Compound	Space group	Theory	Remark	Net magnetic moment [μB/atom]
CrSi2-type WAl2	P6_222	r2SCAN meta-GGA	-	0.00
PtSnO4	P2/c	r2SCAN meta-GGA	-	0.00
Cu3GaS4	P3m1	r2SCAN meta-GGA	-	0.00
Be7SiN6	C222	r2SCAN meta-GGA	-	0.00
LiPd4O5	Pmmm	r2SCAN meta-GGA	the magnetic order is undecided	0.03
LaAg4Cd7	I-4	r2SCAN meta-GGA	-	0.00
CuMg2Se6	Pbca	r2SCAN+rVV10	the magnetic order is undecided	0.02
OsZnGaGe	P4_2nm	r2SCAN meta-GGA	-	0.00